Calculated properties

Formula  Symmetry  Case  Functional  Remark  Result
Fr2KYCl6  Fm-3m  -  GGA-PBEsol  -  bulk modulus 18 GPa
MoSi₅Ge₆  No. 156  -  GGA-PBEsol  -  bulk modulus 82 GPa
SnSi₃  No. 115  -  HSE06  -  computed smallest direct gap 1.065 eV
PbLa₂SnO₆  No. 146  -  HSE06  -  computed band gap 3.79 eV
HfGeSe₄  No. 88  +1.2% [100] uniaxial strain  GGA-PBEsol  -  lowest optical phonon at the zone centre (negative if imaginary) 49.95 cm⁻¹
ScIn₂AlN₄  No. 10  -  LDA  -  volume 10.9 Å³ per atom
CaMgSi  P4/nmm  -  AM05  doubtful: it includes the strain energy of another functional's geometry  energy of formation -0.40 eV per atom
PbCd2Te3  Cc  -  PET-OMat-S (machine-learned potential)  doubtful: it relaxed to a cell whose proportions differ from the given one's by over 8%  shear modulus (Hill average) 5.13 GPa; Young's modulus (Hill average) 14.49 GPa; Poisson's ratio (Hill average) 0.413; longitudinal speed of sound in a polycrystal 2.486 km/s; transverse speed of sound in a polycrystal 0.955 km/s; elastic Debye temperature 94.18 K